First-principles data

compound & case & method & remark & result \\
\hline
Cl_O substitution in the TiN(001)/amorphous HfO2/TiN(001) sandwich containing 5.2 extra O per nm² & 9.6 Å from the electrode's outer plane at interface 1, in the amorphous HfO2, at a site bonded to 4 Hf, 8.6×10¹³ per cm² & HSE06 & one site in one model & charge state of the defect when the electrode sets the Fermi level 1 e; number of electrons the electrode gains from the defect, from Bader analysis 0.36; nearest-neighbor distance of the Cl atom, to Hf 2.47 Å; net Bader charge of the Cl atom -0.70 e \\
polar orthorhombic (Pca21) HfO2 with Y on 6.25% of the cation sites, compensating vacancies on 1.56% of the O sites and uncompensated vacancies on 3.12% of the O sites & stress-free, one quasi-random Hf30Y2O61 cell & HSE06 & not checked against measurements; an electronic state is unsure & theoretical band gap (counting any defect levels) 1.55 eV \\